Computed values

## IrScLa (P4/nmm, #129), 193Ir Mössbauer resonance
r²SCAN results
iridium isomer shift referenced to metallic iridium: 2.49 mm/s

## Ga$_2$Ir$_2$MgCa (P$\bar{3}$m1, #164), 193Ir Mössbauer resonance
r²SCAN results
iridium isomer shift referenced to metallic iridium: 0.23 mm/s

## Ga$_{12}$IrLa$_2$ (P4/nbm, #125), 193Ir Mössbauer resonance
r²SCAN results
iridium isomer shift referenced to metallic iridium: -0.01 mm/s

## AlGaIr$_2$Ta$_2$Li$_2$ (P$\bar{4}$m2, #115), 193Ir Mössbauer resonance
r²SCAN results
iridium isomer shift referenced to metallic iridium: 1.40 mm/s

## LaMgIrIn3 (Pmma), 193Ir Mössbauer spectrum
r²SCAN results
iridium isomer shift referenced to metallic iridium: -0.02 mm/s

## CoRuIr (Cmcm), 193Ir Mössbauer spectrum
r²SCAN results
iridium isomer shift referenced to metallic iridium: 1.04 mm/s

## AlAgIrLa$_2$ (P2$_1$/m, #11), 193Ir Mössbauer resonance
r²SCAN results
iridium isomer shift referenced to metallic iridium: 2.16 mm/s

## IrSr$_2$BaO$_6$ (P2$_1$/c, #14), 193Ir Mössbauer resonance
r²SCAN results
iridium isomer shift referenced to metallic iridium: 0.91 mm/s

## IrGaLi$_4$O$_6$ (C2, #5), 193Ir Mössbauer resonance
r²SCAN results
iridium isomer shift referenced to metallic iridium: 0.01 mm/s

## Ga$_2$ZnIrBa (P4/mmm, #123), 193Ir Mössbauer resonance
r²SCAN results
iridium isomer shift referenced to metallic iridium: 0.30 mm/s

## IrTiO$_4$ (Cmmm, #65), 193Ir Mössbauer resonance
r²SCAN results
iridium isomer shift referenced to metallic iridium: -0.90 mm/s

## La2RhIr (Amm2), 193Ir Mössbauer spectrum
r²SCAN results
iridium isomer shift referenced to metallic iridium: 2.31 mm/s